First-principles data

GGA-PBEsol run on Ni5CoSn2 (Amm2), at 5 GPa finished: density of states within about 0.2 eV of the Fermi level = 0.820 states/eV per atom, spin polarisation near the Fermi level = -29.80 %, largest spin moment on one atom = 0.592 μB
PET-OMat-S (machine-learned potential) run on hcp Co (P63/mmc), +1.6% biaxial strain in the (0001) plane, other dimensions held (remark: without LO-TO splitting) finished: highest zone-center phonon frequency = 254 cm-1